First-principles data

bulk crystalline Mo(C5H4tBu)2H2, P-1 phase, molecular solid, 2 formula units in each primitive cell | rev-vdW-DF2 (remark: this method missed its lab check on differences between like compounds; probably too high, as the crystal has no thermal expansion or disorder) | molar entropy of sublimation at T = 298 K and p = 1 bar 232 J/(mol K)